DFT results

Cd2Hg2Te5Zn in I-4m2 was studied in Stillinger-Weber (force field), where its stiffness matrix element C44 equals 19.87 GPa, its ν_VRH equals 0.326, its speed of sound (longitudinal, polycrystalline) equals 3.167 km/s, its transverse sound velocity vt of the polycrystalline aggregate equals 1.608 km/s and its ΘD (elastic) equals 167.9 K.